CrB-type NiB, fluorine-for-boron substitution, substitution level 1/12 by HISS -> mean density of states in a window of roughly ±0.4 eV centred on EF 0.207 states/eV per atom
orthorhombic Hf₂TaNbGe₂ in #71, titanium-for-hafnium substitution, substitution level 1/10 by r²SCAN -> mean density of states in a window of roughly ±0.4 eV centred on EF 0.451 states/eV per atom